DFT results

GeSc2Se2Te2 [I-4m2]
functional: DFT-LDA
remark: doubtful: the gap is so narrow that the bands may be crossed or inverted
computed VBM–CBM gap: 0.1 eV